Calculated properties

Pd₃NiTi₃As₄ [Pm, no. 6] / r2SCAN / average net Bader charge per Ti atom: 1.47 e / average net Bader charge per Ni atom: -0.13 e / average net Bader charge per Pd atom: -0.43 e / average net Bader charge per As atom: -0.75 e
C6H12CuN2O8 [Fdd2] / r2SCAN+rVV10 / average net Bader charge per N atom: -1.23 e / average net Bader charge per H atom: 0.37 e / average net Bader charge per Cu atom: 1.30 e / average net Bader charge per C atom: 1.12 e / average net Bader charge per O atom: -1.25 e
PmKCs₂Cl₆ [P2₁/c, no. 14] / r2SCAN+rVV10 / average net Bader charge per Cs atom: 0.88 e / average net Bader charge per K atom: 0.85 e / average net Bader charge per Pm atom: 2.14 e / average net Bader charge per Cl atom: -0.79 e
RhIrPd [Pmmn] / r2SCAN / average net Bader charge per Rh atom: 0.09 e / average net Bader charge per Ir atom: -0.03 e / average net Bader charge per Pd atom: -0.06 e